We ran rev-vdW-DF2 on AlH3(NMe3) adsorbed on bare Cu(111) (molecular adsorbate, areal density 1.14 nm⁻²) (remark: at best metastable, as a reacted form is lower in r2SCAN+rVV10) and found that its d_min(Al_ads-Cu_surf) is 2.50 Å.
When Al(CH3)3 adsorbed on Al-terminated θ-CuAl2(001) precovered with 21.9 Cu per nm² (1.46 nm² cell) is calculated with rev-vdW-DF2 (remark: the surface itself rearranges; the layer rearranges into a lower form than its reference; an adsorbed state may be short-lived; the layer has a lower arrangement that the search missed; the layer is metastable), the d_min(Al–Cu), adsorbate Al to surface Cu is 2.44 Å, the d_min(C–Cu), adsorbate C to surface Cu is 2.14 Å and the d_max(Al-C) within the adsorbate is 2.11 Å.